Calculated properties

| formula | space group | case | method | remark | result | experimental value |
|---|---|---|---|---|---|---|
| hexagonal InGaO₃ | P6₃/mmc | - | TPSS | - | calculated max. energy gap near EF 1.668 eV; calculated gap between the highest occupied and lowest unoccupied levels 1.668 eV | InGaO3 (β-Ga2O3 type, C2/m): band gap 3.3 eV (approximate) |
| ZrCl2I2 | P2/c | S substituting for Cl, 1 in 12 | rVV10 | doubtful: the moment doesn't fit the electron count, so bands are partly filled on this k-mesh | cell spin magnetic moment 0.527 μB; largest atomic spin magnetic moment 0.126 μB | - |
| Pt₅Ni₄Cu | P4/mmm | - | MACE-MPA-0 (machine-learned potential) | - | bulk modulus 209 GPa | - |
| glaserite-type K₁.₅Na₀.₅MoO₄ | P3̄m1 | N incorporated on the O sublattice (N_O) (3-fold site), 1 out of 24 | MS-PBEl | - | calculated max. energy gap near EF 2.948 eV; calculated gap between the highest occupied and lowest unoccupied levels 1.152 eV | - |
| (010) LaTaN₂O surface | Pbcm | 5.6 Å thick | hybrid DFT (HSE06) | - | valence band maximum below the vacuum level 5.02 eV | - |
| Pt₃Ni₃Ge₂Si₄ | Pmm2 | Al incorporated on the Si sublattice (Al_Si) (site 3 of 4), 1 out of 16 | optB88-vdW | doubtful: it includes the strain energy of another functional's geometry | substitution energy E_sub -0.97 eV | - |
| Ti₆NbMoC₄ | R3m | neutral Nb-on-Ti antisite defect (Nb_Ti) (site 2 of 2), calculated in a cell of 24 atoms | optPBE-vdW | - | electronic density of states near the Fermi level (within about 0.4 eV) 0.752 states/eV per atom | - |
| ordered Si₀.₅Ge₀.₁₈₇₅Sn₀.₃₁₂₅ | P1 | neutral Ge monovacancy (V_Ge) (next to 1 Si and 3 Sn), 32-site supercell, all Δμ = 0 relative to the elemental phases | LAK | doubtful: it includes the strain energy of another functional's geometry | formation enthalpy 1.84 eV | - |
| Ag4Cu | - | (001) film, about 11 Å thick ({103} on the underlying tetragonal axes) | HISS | - | calculated E_gap 0.00 eV | - |
| ThSi2-type YSi2 | I41/amd | Mn substituting for Y, 1 in 10 | HISS | - | electronic density of states near the Fermi level (within about 0.4 eV) 0.340 states/eV per atom; near-EF spin polarization 0.65 %; cell spin magnetic moment 4.608 μB; largest atomic spin magnetic moment 4.525 μB | - |
| chalcopyrite MgSiP₂ | I4̄2d | Mo incorporated on the Mg sublattice (Mo_Mg), 25% Mo substitution | PBEsol+DMFT | - | maximum long-time d-shell magnetic moment in the paramagnetic phase 0.355 μB; largest instantaneous d-shell moment m_inst 1.685 μB | - |
| ordered Hf₀.₅Zr₀.₅Pd₂In | P6̄m2 | neutral In-on-Pd antisite defect (In_Pd) (next to 3 Hf, 3 In, 4 Pd and 1 Zr), calculated in a cell of 32 atoms | DFT (LDA) | - | electronic density of states near the Fermi level (within about 0.4 eV) 0.569 states/eV per atom | - |
| TmCo₂B₂C | I4/mmm | - | PBEsol+SOC | - | net magnetic moment μ 0.32 μ_B/atom | TmCo2B2C (phase not stated): saturation moment per atom 0.75 μB (0.65 K, at 15 T) |
| Na₈SbSe₇ | P6̄m2 | near configuration | r2SCAN+rVV10 | doubtful | pair interaction energy (negative = attractive) -0.195 eV | - |
| δ′-NbN | P6₃/mmc | Ba incorporated on the Nb sublattice (Ba_Nb), 1 out of 24 | hybrid DFT (HSE06) | - | substitution energy E_sub 6.81 eV | - |
| TiPtPd | Pnma | neutral Ti-on-Pd antisite defect (Ti_Pd), 24-site supercell, all Δμ = 0 relative to the elemental phases | DFT (PBEsol) | - | formation enthalpy 0.39 eV | - |